DFT results

AlH(N(CH<sub>3</sub>)<sub>2</sub>)2(ad) on the (110) face of RuAl ending in a mixed Al–Ru layer by r2SCAN+rVV10//rev-vdW-DF2 (remark: the same calculation in rev-vdW-DF2 missed its lab check on binding energies; the slab's lower magnetic state isn't used) → harmonic ΔG<sub>ads</sub> at 200 °C, 10 Pa -2.46 eV, harmonic ΔG<sub>ads</sub> at 300 °C, 10 Pa -2.14 eV, harmonic ΔG<sub>ads</sub> at 400 °C, 10 Pa -1.83 eV
HCHO on Al-terminated D0₂₃-ZrAl<sub>3</sub>(110) by r2SCAN+rVV10//rev-vdW-DF2 (remark: the same calculation in rev-vdW-DF2 missed its lab check on binding energies) → harmonic ΔG<sub>ads</sub> at 200 °C, 10 Pa -0.70 eV, harmonic ΔG<sub>ads</sub> at 300 °C, 10 Pa -0.46 eV, harmonic ΔG<sub>ads</sub> at 400 °C, 10 Pa -0.21 eV